Calculated properties

| Crystal | Symmetry | System | Method | Conduction band minimum below the vacuum level [eV] |
|---|---|---|---|---|
| orthorhombic AIS | - | (100) facet, thickness t = 3.5 Å | r2SCAN+D4 | 3.57 |
| InGeS3 | #12 | two-dimensional crystal, 1-layer slab | r2SCAN+D3(BJ) | 4.66 |